formula; space group; functional; elastic Debye temperature θD [K]
AlRbSe2; C2/c, no. 15; PET-MAD-S 1.6+D3(BJ) (machine-learned potential); 173.1